Within DFT-r2SCAN, tetragonal TiAu2 (I4/mmm) is found to have an enthalpy of formation of -0.48 eV per atom.
In experiments on AlPO4 (P3121), the formation enthalpy is -1733.9 kJ/mol (berlinite, single crystal, 298 K). Within DFT-r2SCAN, alpha-AlPO4 is found to have an enthalpy of formation of -2.87 eV per atom.
tetragonal ThAsPo3 (P4/nmm) was studied in r²SCAN+rVV10, where its enthalpy of formation equals -0.66 eV per atom.
Within DFT-r2SCAN, orthorhombic Ac2HfO5 (Pnma) is found to have an enthalpy of formation of -3.69 eV per atom.
rhombohedral Sc2Cd6SnC (R3m) was studied in DFT-PBEsol, where its enthalpy of formation equals -0.22 eV per atom.
In experiments on Na2Te (Fm-3m), the formation enthalpy is -351.3 kJ/mol (298 K). Within r²SCAN+rVV10, Na2Te (Fm-3m) is found to have an enthalpy of formation of -1.10 eV per atom.
orthorhombic KCuS (Pnma) was studied in DFT-r2SCAN, where its enthalpy of formation equals -0.87 eV per atom.
Within DFT-r2SCAN, orthorhombic K2AgNbO4 (Amm2) is found to have an enthalpy of formation of -2.06 eV per atom.
monoclinic AgSb2Se3Cl (P21/m) was studied in r²SCAN+rVV10, where its enthalpy of formation equals -0.41 eV per atom.
CaPtSi (P213) was studied in DFT-r2SCAN, where its enthalpy of formation equals -1.07 eV per atom.
Within r²SCAN+rVV10, tetragonal K2MgBr4 (I4/mmm) is found to have an enthalpy of formation of -1.84 eV per atom.
Within r²SCAN+rVV10, monoclinic BaC4O4 (C2/m) is found to have an enthalpy of formation of -1.27 eV per atom.
Within DFT-PBE, ThPt2Al2 (I4/mmm) is found to have an enthalpy of formation of -1.09 eV per atom.
Within DFT-PBE, BaHgGe2Se6 (C2) is found to have an enthalpy of formation of -0.61 eV per atom.
trigonal Ta2SbS4 (P-3m1) was studied in r²SCAN+rVV10, where its enthalpy of formation equals -1.01 eV per atom.
orthorhombic CuAlSeS (Pmm2) was studied in DFT-HSE06, where its enthalpy of formation equals -0.88 eV per atom.
monoclinic CoTeCl (C2/m) was studied in r²SCAN+rVV10, where its enthalpy of formation equals -0.51 eV per atom.
In the lab, RbTaCl6 (phase not stated) shows a formation enthalpy of -1363.9 kJ/mol (single crystal, 298 K). cubic RbTaCl6 (F-43m) was studied in r²SCAN+rVV10, where its enthalpy of formation equals -1.87 eV per atom.
Within DFT-r2SCAN, triclinic LiHg2SbF6 (P1) is found to have an enthalpy of formation of -2.12 eV per atom.
As measured, Na3AlF6 (cryolite, P21/c) has a formation enthalpy of -3284 kJ/mol (298 K). cubic Na3AlF6 (Fm-3m) was studied in r²SCAN+rVV10, where its enthalpy of formation equals -3.36 eV per atom.
Within DFT-r2SCAN, cubic Ba4Hf3TiO12 (Im-3m) is found to have an enthalpy of formation of -3.58 eV per atom.
Within DFT-r2SCAN, Ca3PbSn2 (P4/mmm) is found to have an enthalpy of formation of -0.68 eV per atom.
orthorhombic Ta2BeSi (Amm2) was studied in DFT-PBEsol, where its enthalpy of formation equals -0.57 eV per atom.
Within r²SCAN+rVV10, cubic PtBe (Pm-3m) is found to have an enthalpy of formation of -0.75 eV per atom.